r²SCAN predicts that AgCu2InSe4Ti [P-42m] has a mean atomic volume of 25.3 Å3/atom. rev-vdW-DF2 gives hafnium tungstate (HfW2O8) [P-3m1] a mean atomic volume of 16.2 Å3/atom. r²SCAN predicts that Br3Cd3Sb [Pm-3m] (-3.6% (111) biaxial strain) has a mean atomic volume of 27.5 Å3/atom. GGA-PBEsol gives Sc2TaCo [Imm2] a mean atomic volume of 17.6 Å3/atom.